Computed values

Crystal; Space group; Theory; λ with SOC
Sc6OsBi2; P-62m; linear response in PBEsol, with spin-orbit coupling; 0.64